{"formula": "Pt2Ni3", "sg": "I4/mmm", "case": "(110) surface, 7.6 Å film", "xc": "MEAM (force field)", "specific surface energy [J m⁻²]": 1.96}
{"formula": "D023 MgAg3", "sg": "I4/mmm, tetragonal", "case": "(100) face, 8.1 Å film", "xc": "GGA-PBEsol", "specific surface energy [J m⁻²]": 1.13}
{"formula": "LaIrAs2", "sg": "R-3m", "case": "(11-20) surface, 6.1 Å film", "xc": "r2SCAN+SOC", "remark": "doubtful: it includes the strain energy of another functional's geometry", "specific surface energy [J m⁻²]": 1.21}
{"formula": "Bi2InS4I", "sg": "C2/m, monoclinic", "case": "(010) face, 5.9 Å film", "xc": "HSE06 hybrid DFT", "specific surface energy [J m⁻²]": 0.42}
{"formula": "Nb3Ag2", "sg": "I4/mmm, tetragonal", "case": "(110) face, 9.5 Å film", "xc": "r2SCAN+D3(BJ)", "specific surface energy [J m⁻²]": 2.21}
{"formula": "RbSrCl2Br", "sg": "P4/mbm, tetragonal", "case": "(101) face, 9.4 Å film", "xc": "LAK", "remark": "doubtful: it includes the strain energy of another functional's geometry", "specific surface energy [J m⁻²]": 0.33}
{"formula": "ordered AlP0.4Sb0.6", "sg": "I-4m2, tetragonal", "case": "(100) face, 6.2 Å film", "xc": "r2SCAN+rVV10+SOC", "remark": "doubtful: it includes the strain energy of another functional's geometry", "specific surface energy [J m⁻²]": 0.87}
{"formula": "VCr2Pt8", "sg": "Immm, orthorhombic", "case": "(001) face, 17.3 Å film", "xc": "HSE06 hybrid DFT", "remark": "doubtful: it includes the strain energy of another functional's geometry", "specific surface energy [J m⁻²]": 1.87}
{"formula": "Au2Ag", "sg": "Cmcm", "case": "(100) surface, 4.1 Å film", "xc": "PET-OMAD-S (machine-learned potential)", "specific surface energy [J m⁻²]": 1.21}
{"formula": "MnPd8", "sg": "I4/mmm", "case": "(100) surface, 8.2 Å film", "xc": "r2SCAN meta-GGA", "remark": "doubtful: it includes the strain energy of another functional's geometry", "specific surface energy [J m⁻²]": 1.81}
{"formula": "RbSb", "sg": "P2_1/c, monoclinic", "case": "(010) face, 10.7 Å film", "xc": "r2SCAN meta-GGA", "specific surface energy [J m⁻²]": 0.33}
{"formula": "W6Mo", "sg": "I4/mmm, tetragonal", "case": "(001) face, 11.0 Å film", "xc": "WC", "remark": "doubtful: it includes the strain energy of another functional's geometry", "specific surface energy [J m⁻²]": 4.44}
{"formula": "AgBSe2", "sg": "I-42d, tetragonal", "case": "(110) face, 4.0 Å film", "xc": "r2SCAN meta-GGA", "specific surface energy [J m⁻²]": 0.16}
{"formula": "Ag3Cu", "sg": "P4/nmm, tetragonal", "case": "(100) face, 7.1 Å film", "xc": "GGA-PBEsol", "specific surface energy [J m⁻²]": 1.29}
{"formula": "NaGeP", "sg": "P6_3mc, hexagonal", "case": "(11-20) face, 5.4 Å film", "xc": "HSE06 hybrid DFT", "specific surface energy [J m⁻²]": 0.51}
{"formula": "Nb2TiC3", "sg": "C2/m, monoclinic", "case": "(010) face, 14.0 Å film", "xc": "r2SCAN+D3(BJ)", "specific surface energy [J m⁻²]": 3.91}
{"formula": "SrRhGa", "sg": "P4/nmm, tetragonal", "case": "(101) face, 3.7 Å film", "xc": "r2SCAN+SOC", "remark": "doubtful: it includes the strain energy of another functional's geometry", "specific surface energy [J m⁻²]": 0.96}
{"formula": "Pt4CuSn", "sg": "C2/m, monoclinic", "case": "(010) face, 9.4 Å film", "xc": "HSE12s", "remark": "doubtful: it includes the strain energy of another functional's geometry", "specific surface energy [J m⁻²]": 1.82}
{"formula": "MnNi5", "sg": "Cmmm, orthorhombic", "case": "(010) face, 15.7 Å film", "xc": "GGA-PBEsol", "specific surface energy [J m⁻²]": 2.67}
{"formula": "GaTaO4 (gallium tantalate)", "sg": "Pna2_1, orthorhombic", "case": "(010) face, 13.9 Å film", "xc": "PET-MAD-S 1.6 (machine-learned potential)", "specific surface energy [J m⁻²]": 1.79}
{"formula": "Ir3Zn", "sg": "I4/mmm", "case": "(100) surface, 9.6 Å film", "xc": "GGA-PBEsol", "specific surface energy [J m⁻²]": 2.81}
{"formula": "Cs2SnBrI3", "sg": "Immm, orthorhombic", "case": "(100) face, 14.4 Å film", "xc": "rMS-RPBEl", "remark": "doubtful: it includes the strain energy of another functional's geometry", "specific surface energy [J m⁻²]": 0.03}
{"formula": "Fe3Al4", "sg": "I4/mmm, tetragonal", "case": "(100) face, 7.4 Å film", "xc": "r2SCAN meta-GGA", "remark": "doubtful: it includes the strain energy of another functional's geometry", "specific surface energy [J m⁻²]": 2.15}
{"formula": "Ti3NSe", "sg": "Cmcm, orthorhombic", "case": "(110) face, 6.1 Å film", "xc": "mBEEF", "remark": "doubtful: it includes the strain energy of another functional's geometry", "specific surface energy [J m⁻²]": 1.50}